Crystal & Symmetry & System & Method & Remark & Result \\
\hline
alpha-quartz SiO2 & P3221 & Hf on Si's site next to a vacancy of O, charge +2, atom: O with 3 Si at 1.77 to 1.84 Å, 1.8 Å from the defect & r2SCAN ΔSCF & such values missed their lab check & final-state term of the O 1s CLS (referenced to the defect-free bulk) -0.41 eV \\
(0001)-oriented β-Si3N4 with 6.0 NH2 and 6.0 NH surface species per nm² & - & band of the bend of CH bonded to two C and Hf (mixed with the C-C stretch of CH bonded to two C and Hf; the 2nd highest in wavenumber of 5 such; 3 modes per cell) at the reacting site after the step N-H* + Hf(MeCp)2Me(OMe) → N-Hf(MeCp)2(OMe)* + CH4, 1.5 nm² cell & rev-vdW-DF2 & such values missed their lab check in r2SCAN+rVV10; the product may have lower forms & harmonic freq. (intensity-weighted avg.) 1228 cm⁻¹ \\